[r2SCAN meta-GGA] Ca3SeC3 (#187): ΔEf = -0.8 eV per atom